Simulation summary

According to DFT-PBEsol, Ti₃Zr₂Ba₂O₁₂ (space group R3̄, rhombohedral) has a formation enthalpy of -3.23 eV per atom.

According to DFT-r2SCAN, Ru₂NbTa (space group P4mm, tetragonal) (at 8 GPa) (remark: doubtful: the average over energy may be far from the value at the Fermi level itself, and can even change the other way) has an electronic density of states near the Fermi level (within about 0.4 eV) of 0.771 states/eV per atom.

According to DFT-r2SCAN, CO₂ (space group P4₂/mnm, tetragonal) has a mass per unit volume of 2.681 g/cm^3, a mean nearest-neighbour (NN) spacing of 1.462 Å, a cell length a of 5.044 Å, a c of 2.142 Å and a shortest interatomic distance involving C of 1.462 Å. Experimentally, CO2 (cubic, Pa-3) has a density of 1.56 g/cm³ (194 K).

At the DFT-PBE level, tetragonal RuSrO₃ (space group I4/mcm, tetragonal) (+2% uniaxial strain parallel to [110]) shows an electronic density of states near the Fermi level (within about 0.2 eV) of 0.466 states/eV per atom, a spin polarization P close to the Fermi level of -34.02 %, a largest atomic spin magnetic moment of 1.299 μB, an energy relative to the unstrained structure of 3.312 meV/atom and a uniaxial stress (tension positive) of 4.297 GPa. When unstrained RuSrO3 (perovskite, Pnma) is measured, the ordered moment is 1.4 μB (for Ru, neutron diffraction).

At the r2SCAN+D3(BJ) level, Ge₂SiC (space group P6̄m2, hexagonal) (at 0.5 GPa) (remark: without LO-TO splitting) shows a highest phonon wavenumber at q = 0 (without LO–TO splitting) of 509 cm-1.

According to PET-OMat-S (machine-learned potential), GaInPAs (space group R3m, rhombohedral) ((0001)-plane biaxial strain: +2%, cell clamped out of plane) has an energy relative to the unstrained structure of 8.811 meV/atom and an average in-plane stress (σxx + σyy)/2 (tensile > 0) of 2.668 GPa.

At the PBE0@PBE level, δ-PbCsI₃ (space group Pnma, orthorhombic) (remark: doubtful: the k-mesh, or the interpolation on it, may be too coarse) shows a theoretical minimum direct band gap of 3.912 eV.

At the rev-vdW-DF2 level, PtOS (space group P3m1, trigonal) (remark: without LO-TO splitting) shows a highest phonon wavenumber at q = 0 (without LO–TO splitting) of 433 cm-1.

According to DFT-r2SCAN, Cd₂Cl₃Br (space group P6̄m2, hexagonal) has a formation enthalpy of -1.13 eV per atom.

According to PET-OMat-S (machine-learned potential), Cr3TaNb2C6 (space group P-6) has a lowest optical-branch frequency at the BZ center (negative for an imaginary mode) of 140.7 cm-1.

At the DFT-r2SCAN level, WTa₄N₅ (space group P6̄m2, hexagonal) (+1% uniaxial strain parallel to [0001]) shows a ⟨ε⊥⟩ of -0.221 %.

At the DFT-PBE level, LuY2O4Cl (space group P4/mmm) (on the lattice of SmY2O4Cl) shows a mean nearest-neighbour (NN) spacing of 2.376 Å and an average nearest-neighbor distance at the 8-coordinate Lu site of 2.384 Å.